First-principles data

When Au6GaSb2 (C2/m) is calculated with r²SCAN, the N(E<sub>F</sub>) is 0.35 per eV per atom.
When ScPd<sub>6</sub>Cu (P4/mmm) is calculated with r²SCAN, the N(E<sub>F</sub>) is 0.88 per eV per atom.
When ZrTi<sub>2</sub>Ni<sub>9</sub> (R-3m) is calculated with r²SCAN, the N(E<sub>F</sub>) is 0.23 per eV per atom.
When Pd8Ga2P (C2/m) is calculated with r²SCAN, the N(E<sub>F</sub>) is 0.30 per eV per atom.
When Ti2V3Ru (P63/mmc) is calculated with r²SCAN, the N(E<sub>F</sub>) is 0.51 per eV per atom.
When ScHfIrGa (P4mm) is calculated with r²SCAN, the N(E<sub>F</sub>) is 0.48 per eV per atom.
We ran r²SCAN on LaNi<sub>2</sub>Cu (R-3m) and found that its N(E<sub>F</sub>) is 0.62 per eV per atom.
We ran r²SCAN on LaMn<sub>2</sub>Si<sub>2</sub>B (P4/mmm) and found that its N(E<sub>F</sub>) is 0.30 per eV per atom.
We ran r²SCAN on V<sub>5</sub>Pd (Cmmm) and found that its N(E<sub>F</sub>) is 0.82 per eV per atom.
We ran r²SCAN on MgZr<sub>5</sub>Sb<sub>3</sub> (P6<sub>3</sub>/mcm) and found that its N(E<sub>F</sub>) is 0.49 per eV per atom.
When La<sub>4</sub>GaSn<sub>3</sub> (Pmm2) is calculated with r²SCAN, the N(E<sub>F</sub>) is 0.50 per eV per atom.
When Pd<sub>5</sub>Au<sub>2</sub>Sn (I4/mmm) is calculated with r²SCAN, the N(E<sub>F</sub>) is 0.17 per eV per atom.
We ran r²SCAN on Y<sub>3</sub>Cu<sub>2</sub>Al (P4/mmm) and found that its N(E<sub>F</sub>) is 0.61 per eV per atom.
When Co3Ga (Pmmn) is calculated with r²SCAN, the N(E<sub>F</sub>) is 0.69 per eV per atom.
We ran r²SCAN on Ho<sub>6</sub>Cu<sub>16</sub>Al<sub>7</sub> (Fm-3m) and found that its N(E<sub>F</sub>) is 0.46 per eV per atom.
We ran r²SCAN on Sc6Co2Au (Immm) and found that its N(E<sub>F</sub>) is 0.84 per eV per atom.